Computed values

At the hybrid DFT (HSE06) level, Ca1 Na1 P1 in P4/nmm shows a density of 1.830 g/cm³, an average distance from each atom to its closest neighbor of 2.791 angstrom, a cell length a of 4.978 angstrom, a lattice parameter c of 6.888 angstrom and a ⟨d_NN⟩ (Ca site, 4-fold coordination) of 2.849 angstrom.